DFT results

δ-NbH<sub>2</sub> (at the r2SCAN equilibrium geometry) was studied in r²SCAN + spin-orbit coupling + Boltzmann transport with a constant relaxation time (remark: the same calculation in r2SCAN missed its lab check on Hall coefficients for a constant mean free path), where its ordinary low-field Hall coefficient R<sub>H</sub> at 295 K (negative for electrons) equals -1.75 ×10⁻¹⁰ m³/C.
Ir<sub>2</sub>LaGe<sub>2</sub> (P4/nmm) (at the r2SCAN equilibrium geometry) was studied in LAK + Boltzmann transport with a constant mean free path (remark: the same calculation in r2SCAN missed its lab check; a component's sign depends on the scattering that is assumed; so anisotropic that a polycrystal's value can lie far from the mean), where its ordinary Hall coefficient for B ∥ a and ω<sub>cτ</sub> ≪ 1 at 295 K (R<sub>H</sub> < 0 for electrons) equals 4.89 ×10⁻¹⁰ m³/C, its ordinary part of the weak-field Hall coefficient at 295 K for H//c (R<sub>H</sub> < 0 if electron-like) equals 0.594 ×10⁻¹⁰ m³/C and its direction-averaged initial slope dρ_H/dB of the ordinary Hall resistivity at 295 K (negative if electron-like) equals 3.46 ×10⁻¹⁰ m³/C.
Within r²SCAN + Boltzmann transport with a constant relaxation time, MgCu2-type Pd<sub>2</sub>Ba (at the r2SCAN equilibrium geometry) (remark: this method missed its lab check on Hall coefficients for a constant mean free path; the mean Hall coefficient's sign depends on the scattering that is assumed) is found to have an ordinary low-field Hall coefficient R<sub>H</sub> at 295 K (negative for electrons) of 15.7 ×10⁻¹⁰ m³/C.
Within HSE06 + Boltzmann transport with a constant relaxation time, BaPtSn3 (I4mm) (r2SCAN structure) (remark: the same calculation in r2SCAN missed its lab check on Hall coefficients for a constant mean free path) is found to have an ordinary Hall coefficient for B ∥ a and ω<sub>cτ</sub> ≪ 1 at 295 K (R<sub>H</sub> < 0 for electrons) of 3.70 ×10⁻¹⁰ m³/C, an ordinary part of the weak-field Hall coefficient at 295 K for H//c (R<sub>H</sub> < 0 if electron-like) of 7.13 ×10⁻¹⁰ m³/C and a direction-averaged initial slope dρ_H/dB of the ordinary Hall resistivity at 295 K (negative if electron-like) of 4.84 ×10⁻¹⁰ m³/C.
Within r²SCAN + spin-orbit coupling + Boltzmann transport with a constant mean free path, 1T'-TaTe<sub>2</sub> (C2/m) (relaxed using the r2SCAN functional, b the shortest axis and a the longest) (remark: the same calculation in r2SCAN missed its lab check; without dispersion, so weakly bound layers or chains may lie too far apart; so anisotropic that a polycrystal's value can lie far from the mean) is found to have a direction-averaged initial slope dρ_H/dB of the ordinary Hall resistivity at 295 K (negative if electron-like) of 0.205 ×10⁻¹⁰ m³/C.
Within r²SCAN + Boltzmann transport with a constant relaxation time, TlLi<sub>3</sub> (Fm-3m) (at the r2SCAN equilibrium geometry) (remark: this method missed its lab check on Hall coefficients for a constant mean free path) is found to have an ordinary low-field Hall coefficient R<sub>H</sub> at 295 K (negative for electrons) of 1.15 ×10⁻¹⁰ m³/C.
Within LAK + Boltzmann transport with a constant relaxation time, Zn<sub>2</sub>Ca (Imma) (crystal structure from r²SCAN, cell edges a, b, c in order of increasing length) (remark: the same calculation in r2SCAN missed its lab check on Hall coefficients for a constant mean free path; the mean Hall coefficient's sign depends on the scattering that is assumed) is found to have an ordinary Hall coefficient for B ∥ a and ω<sub>cτ</sub> ≪ 1 at 295 K (R<sub>H</sub> < 0 for electrons) of -1.60 ×10⁻¹⁰ m³/C, an ordinary R<sub>H</sub> (B ∥ b, B → 0, 295 K) of 1.24 ×10⁻¹⁰ m³/C, an ordinary part of the weak-field Hall coefficient at 295 K for H//c (R<sub>H</sub> < 0 if electron-like) of 2.42 ×10⁻¹⁰ m³/C and a direction-averaged initial slope dρ_H/dB of the ordinary Hall resistivity at 295 K (negative if electron-like) of 0.685 ×10⁻¹⁰ m³/C.
Pb<sub>6</sub>Rh<sub>3</sub>Ba (Cmcm) (DFT-r2SCAN optimised structure, c<sub>0</sub> < a<sub>0</sub> < b<sub>0</sub>) was studied in r²SCAN + spin-orbit coupling + Boltzmann transport with a constant mean free path (remark: the same calculation in r2SCAN missed its lab check; the mean Hall coefficient's sign depends on the scattering that is assumed; so anisotropic that a polycrystal's value can lie far from the mean), where its ordinary Hall coefficient for B ∥ a and ω<sub>cτ</sub> ≪ 1 at 295 K (R<sub>H</sub> < 0 for electrons) equals 2.45 ×10⁻¹⁰ m³/C, its ordinary R<sub>H</sub> (B ∥ b, B → 0, 295 K) equals 0.809 ×10⁻¹⁰ m³/C, its ordinary part of the weak-field Hall coefficient at 295 K for H//c (R<sub>H</sub> < 0 if electron-like) equals 12.3 ×10⁻¹⁰ m³/C and its direction-averaged initial slope dρ_H/dB of the ordinary Hall resistivity at 295 K (negative if electron-like) equals 5.20 ×10⁻¹⁰ m³/C.
IrCa<sub>5</sub> (Pnma) (DFT-r2SCAN optimised structure, c<sub>0</sub> < a<sub>0</sub> < b<sub>0</sub>) was studied in LAK + Boltzmann transport with a constant mean free path (remark: the same calculation in r2SCAN missed its lab check), where its ordinary Hall coefficient for B ∥ a and ω<sub>cτ</sub> ≪ 1 at 295 K (R<sub>H</sub> < 0 for electrons) equals -8.96 ×10⁻¹⁰ m³/C, its ordinary R<sub>H</sub> (B ∥ b, B → 0, 295 K) equals -4.53 ×10⁻¹⁰ m³/C, its ordinary part of the weak-field Hall coefficient at 295 K for H//c (R<sub>H</sub> < 0 if electron-like) equals -5.42 ×10⁻¹⁰ m³/C and its direction-averaged initial slope dρ_H/dB of the ordinary Hall resistivity at 295 K (negative if electron-like) equals -6.31 ×10⁻¹⁰ m³/C.
Ga<sub>5</sub>NiLu<sub>3</sub> (P-62m) (at the r2SCAN equilibrium geometry) was studied in PBEsol + Boltzmann transport with a constant mean free path (remark: the same calculation in r2SCAN missed its lab check; the mean Hall coefficient's sign depends on the scattering that is assumed), where its ordinary Hall coefficient for B ∥ a and ω<sub>cτ</sub> ≪ 1 at 295 K (R<sub>H</sub> < 0 for electrons) equals -0.294 ×10⁻¹⁰ m³/C, its ordinary part of the weak-field Hall coefficient at 295 K for H//c (R<sub>H</sub> < 0 if electron-like) equals -4.96 ×10⁻¹⁰ m³/C and its direction-averaged initial slope dρ_H/dB of the ordinary Hall resistivity at 295 K (negative if electron-like) equals -1.85 ×10⁻¹⁰ m³/C.
Within r²SCAN + Boltzmann transport with a constant relaxation time, Pb<sub>2</sub>Au (I4/mcm) (at the r2SCAN equilibrium geometry) (remark: this method missed its lab check on Hall coefficients for a constant mean free path) is found to have an ordinary Hall coefficient for B ∥ a and ω<sub>cτ</sub> ≪ 1 at 295 K (R<sub>H</sub> < 0 for electrons) of -1.51 ×10⁻¹⁰ m³/C, an ordinary part of the weak-field Hall coefficient at 295 K for H//c (R<sub>H</sub> < 0 if electron-like) of 1.32 ×10⁻¹⁰ m³/C and a direction-averaged initial slope dρ_H/dB of the ordinary Hall resistivity at 295 K (negative if electron-like) of -0.564 ×10⁻¹⁰ m³/C.
Within HSE06 + Boltzmann transport with a constant mean free path, Ni2ZrAl (Fm-3m) (r2SCAN structure) (remark: the same calculation in r2SCAN missed its lab check; the lattice has imaginary phonons at 295 K in one or more functionals) is found to have an ordinary low-field Hall coefficient R<sub>H</sub> at 295 K (negative for electrons) of 0.017 ×10⁻¹⁰ m³/C.
L10 ZnPt (P4/mmm) (at the r2SCAN equilibrium geometry) was studied in HSE06 + Boltzmann transport with a constant mean free path (remark: the same calculation in r2SCAN missed its lab check), where its ordinary Hall coefficient for B ∥ a and ω<sub>cτ</sub> ≪ 1 at 295 K (R<sub>H</sub> < 0 for electrons) equals -0.163 ×10⁻¹⁰ m³/C, its ordinary part of the weak-field Hall coefficient at 295 K for H//c (R<sub>H</sub> < 0 if electron-like) equals 4.17 ×10⁻¹⁰ m³/C and its direction-averaged initial slope dρ_H/dB of the ordinary Hall resistivity at 295 K (negative if electron-like) equals 1.28 ×10⁻¹⁰ m³/C.
CuSr (P6<sub>3</sub>/mmc) (at the r2SCAN equilibrium geometry) was studied in PBEsol + Boltzmann transport with a constant mean free path (remark: the same calculation in r2SCAN missed its lab check; without dispersion, so weakly bound layers or chains may lie too far apart), where its ordinary Hall coefficient for B ∥ a and ω<sub>cτ</sub> ≪ 1 at 295 K (R<sub>H</sub> < 0 for electrons) equals -4.20 ×10⁻¹⁰ m³/C, its ordinary part of the weak-field Hall coefficient at 295 K for H//c (R<sub>H</sub> < 0 if electron-like) equals -0.116 ×10⁻¹⁰ m³/C and its direction-averaged initial slope dρ_H/dB of the ordinary Hall resistivity at 295 K (negative if electron-like) equals -2.84 ×10⁻¹⁰ m³/C.
Nb<sub>3</sub>Sb (Pm-3n) (at the r2SCAN equilibrium geometry) was studied in r²SCAN + Boltzmann transport with a constant relaxation time (remark: this method missed its lab check on Hall coefficients for a constant mean free path; the mean Hall coefficient's sign depends on the scattering that is assumed), where its ordinary low-field Hall coefficient R<sub>H</sub> at 295 K (negative for electrons) equals -1.69 ×10⁻¹⁰ m³/C.
Within PBEsol + Boltzmann transport with a constant mean free path, Rh<sub>6</sub>MgP<sub>4</sub> (P-6m2) (at the r2SCAN equilibrium geometry) (remark: the same calculation in r2SCAN missed its lab check; the mean Hall coefficient's sign depends on the scattering that is assumed) is found to have an ordinary Hall coefficient for B ∥ a and ω<sub>cτ</sub> ≪ 1 at 295 K (R<sub>H</sub> < 0 for electrons) of -3.72 ×10⁻¹⁰ m³/C, an ordinary part of the weak-field Hall coefficient at 295 K for H//c (R<sub>H</sub> < 0 if electron-like) of 7.97 ×10⁻¹⁰ m³/C and a direction-averaged initial slope dρ_H/dB of the ordinary Hall resistivity at 295 K (negative if electron-like) of 0.175 ×10⁻¹⁰ m³/C.